Computed values

## Sb2Te3, Te knock-on, tetradymite structure, primary knock-on with 3 Sb bonds, 140 atoms at 0 K, r2SCAN+rVV10 cell, initial momentum along [0.68 -1 0.32 0.05], 28° from the nearest bonded neighbour, 1.2 Å impact parameter on the Te atom 4.1 Å ahead
r²SCAN molecular dynamics results
remark: not checked against measurements; from the kinematics of one head-on collision with a free atom
minimum H ion energy to give the threshold recoil (for any lasting damage): 579 eV
minimum He ion energy to give the threshold recoil (for any lasting damage): 153 eV
minimum B ion energy to give the threshold recoil (for any lasting damage): 62.5 eV
minimum F ion energy to give the threshold recoil (for any lasting damage): 39.9 eV
minimum Ar ion energy to give the threshold recoil (for any lasting damage): 24.8 eV
minimum As ion energy to give the threshold recoil (for any lasting damage): 19.3 eV

## GaN in P63mc, N knock-on, wurtzite phase, PKA bonded to 4 Ga, 192 atoms, T = 0 K, launched ~3° off the direction opposite one of its bonds, 68° off the vector to a bonded neighbor and 107° off the c-axis, aimed to miss the N atom 4.3 Å ahead by 1.4 Å
r²SCAN molecular dynamics results
remark: not checked against measurements; from the kinematics of one head-on collision with a free atom
minimum H ion energy to give the threshold recoil (for any lasting damage): 65.5 eV
minimum He ion energy to give the threshold recoil (for any lasting damage): 23.7 eV
minimum B ion energy to give the threshold recoil (for any lasting damage): 16.7 eV
minimum F ion energy to give the threshold recoil (for any lasting damage): 16.8 eV
minimum Ar ion energy to give the threshold recoil (for any lasting damage): 21.3 eV
minimum As ion energy to give the threshold recoil (for any lasting damage): 30.9 eV

## GaP in F-43m, P knock-on, PKA bonded to 4 Ga, 144-atom supercell, 0 K, recoil along [0.75 0.4 1], 54° from the direction to a bonded neighbor, impact parameter 1.3 Å relative to the P atom 3.6 Å ahead
r²SCAN molecular dynamics results
remark: not checked against measurements; the damage lies in a narrow window, as a stronger kick left none; from the kinematics of one head-on collision with a free atom
minimum H ion energy to give the threshold recoil (for any lasting damage): 112 eV
minimum He ion energy to give the threshold recoil (for any lasting damage): 33.8 eV
minimum B ion energy to give the threshold recoil (for any lasting damage): 17.9 eV
minimum F ion energy to give the threshold recoil (for any lasting damage): 14.5 eV
minimum Ar ion energy to give the threshold recoil (for any lasting damage): 13.9 eV
minimum As ion energy to give the threshold recoil (for any lasting damage): 16.6 eV